Calculated properties

* α-FeSi2, +2% strain applied along the [001] axis: vdW-DF3-opt1 N(E) within ~0.2 eV of EF 0.411 states/eV per atom, average band velocity magnitude at EF 2.511 10⁵ m/s, E_strain 6.304 meV atom⁻¹, axial stress under uniaxial loading (tensile positive) 8.130 GPa
* trigonal V2HfS3Se3 (P3m1), fixed HfSn2S3Se3 cell: rev-vdW-DF2 N(E) within ~0.2 eV of EF 0.774 states/eV per atom, spin polarization near EF 85.34 %, largest atomic spin magnetic moment 1.373 Bohr magnetons
* cubic AlZnMgCa (F-43m), 6 GPa: HSE06 hybrid DFT N(E) within ~0.2 eV of EF 0.249 states/eV per atom, average band velocity magnitude at EF 10.72 10⁵ m/s
* trigonal Ta3TiC2 (P3m1): DFT (PBEsol) N(E) within ~0.2 eV of EF 0.595 states/eV per atom, intraband plasma frequency ωp (isotropic average) 3.241 eV, ab-plane unscreened plasma frequency 3.243 eV, c-axis Drude plasma frequency 3.236 eV, bulk resistivity × MFP, directional mean 13.72 10⁻¹⁶ Ω m², product of resistivity and electron mean free path in the ab plane 14.03 10⁻¹⁶ Ω m²
* tetragonal Al2CuTi (P4/mmm): r2SCAN meta-GGA N(E) within ~0.2 eV of EF 0.436 states/eV per atom, average band velocity magnitude at EF 4.892 10⁵ m/s, isotropic shear modulus μ (Hill approximation) 83.43 GPa, VRH Young's modulus 205.2 GPa, C11 216.6 GPa, C12 78.64 GPa
* B2 VRu (Pm-3m), +4.5% uniaxial strain along [111], other dimensions held: DFT-LDA N(E) within ~0.2 eV of EF 1.693 states/eV per atom, average band velocity magnitude at EF 2.883 10⁵ m/s, E_strain 30.32 meV atom⁻¹, axial stress under uniaxial loading (tensile positive) 16.54 GPa
* cubic GaAuMg (F-43m): DFT (PBEsol) N(E) within ~0.2 eV of EF 0.385 states/eV per atom, average band velocity magnitude at EF 10.36 10⁵ m/s
* cubic Cu3Pt (Pm-3m), +3% strain along the [110] axis, no transverse cell relaxation: BLYP N(E) within ~0.2 eV of EF 0.407 states/eV per atom, average band velocity magnitude at EF 6.392 10⁵ m/s, E_strain 7.117 meV atom⁻¹, axial stress under uniaxial loading (tensile positive) 5.463 GPa